Computed values

We ran r2SCAN on Rh3GaAl2 (P4/mmm) and found that its lightness (L*) is 71, its redness (a*) is 3, its CIELAB b* is -1 and its metric chroma C*_ab is 4. We ran r2SCAN+rVV10 on Sc₃Sb₂Te (Immm) and found that its shortest Sc–Sb bond length is 2.89 angstrom and its shortest Sc–Te bond length is 2.93 angstrom.